| compound | symmetry | case | functional | remark | result |
|---|---|---|---|---|---|
| A15 V3Pt | Pm-3n | W substituting for Pt, 1 in 8 | r²SCAN+rVV10 | - | substitution energy E_sub 1.22 eV |
| CaPd2Au4 | I4/mmm | - | PBEsol | - | volume per atom 18.0 Å3/atom |
| Au₂MgCa | R3̄m, #166 | - | PBEsol | - | volume per atom 21.2 Å3/atom |
| NaLaHf2O6 | Imm2 | - | mTASK | - | calculated maximum bandgap in the neighbourhood of the Fermi energy 5.722 eV; calculated gap between the highest occupied and lowest unoccupied levels 5.722 eV |
| LiCdPSe4 | I-4 | (100) surface, 15.4 Å film | r2SCAN | - | VBM depth below vacuum 6.09 eV |
| GeSi₄C₂ | Cm, #8 | Sn incorporated on the Si sublattice (site 5 of 8), 1 in 24 | r2SCAN | - | density of states N(E) averaged over approximately EF ± 0.4 eV 0.179 states/eV per atom |
| NbV₂TiO₈ | Cmm2, #35 | Re incorporated on the Nb sublattice, 1 in 4 | PBEsol | doubtful: the cell isn't fully relaxed | substitution energy E_sub 3.71 eV |
| ZnMgSe₂ | Pmn2₁, #31 | (100)-oriented surface, 4.1 Å film | HSE06 | - | E_surf 0.34 J m-2 |
| ZnBeSe₂ | - | (010)-cut slab, about 8 Å thick ({110} on the underlying cubic axes), with Te for the outermost Se | HSE06 | - | VBM depth below vacuum 5.09 eV |
| Ga₃Ni | P4₂/mnm, #136 | - | HSE06 | - | density of states N(E) averaged over approximately EF ± 0.4 eV 0.333 states/eV per atom |
| silver monochloride | R3m, #160 | (112̄0)-oriented surface, 8.4 Å film | WC | doubtful: it includes the strain energy of another functional's geometry | E_surf 0.03 J m-2 |
| Cu₅Ni₂Pt | I4/mmm, #139 | (100)-oriented surface, 9.0 Å film | BEEF-vdW | doubtful: it includes the strain energy of another functional's geometry | E_surf 1.67 J m-2 |